Calculated properties

HfSiY (space group P4/nmm, No. 129) was studied in DFT (r2SCAN), where its average interband dielectric loss factor ε″ over the 800–2500 nm band equals 25.

AsPt2Y5 (space group I4/mcm, No. 140) was studied in DFT (r2SCAN), where its average interband dielectric loss factor ε″ over the 800–2500 nm band equals 35.

RhSrTi (space group P4/nmm, No. 129) was studied in DFT (r2SCAN), where its average interband dielectric loss factor ε″ over the 800–2500 nm band equals 21.

Ga6ScY (space group P4/mmm, No. 123) was studied in DFT (r2SCAN), where its average interband dielectric loss factor ε″ over the 800–2500 nm band equals 30.

Within DFT (r2SCAN), Ag2Au3Pd3 (space group Immm, No. 71) is found to have an average interband dielectric loss factor ε″ over the 800–2500 nm band of 34.

Within DFT (r2SCAN), CNbTi (space group R-3m, No. 166) is found to have an average interband dielectric loss factor ε″ over the 800–2500 nm band of 33.

CNbPV (space group P-6m2, No. 187) was studied in DFT (r2SCAN), where its average interband dielectric loss factor ε″ over the 800–2500 nm band equals 38.

B6Rh8Sr3 (space group Fmmm, No. 69) was studied in DFT (r2SCAN), where its average interband dielectric loss factor ε″ over the 800–2500 nm band equals 23.

Within r2SCAN+rVV10, CoNbTe2 (space group P21/c) is found to have an average interband dielectric loss factor ε″ over the 800–2500 nm band of 19.

Y2Ni3P4 (space group P-4m2) was studied in DFT (r2SCAN), where its average interband dielectric loss factor ε″ over the 800–2500 nm band equals 24.

Within DFT (r2SCAN), Ta2NiAl3 (space group R-3m) is found to have an average interband dielectric loss factor ε″ over the 800–2500 nm band of 31.

N6Nb5 (space group P6_3/mcm, No. 193) was studied in DFT (r2SCAN), where its average interband dielectric loss factor ε″ over the 800–2500 nm band equals 18.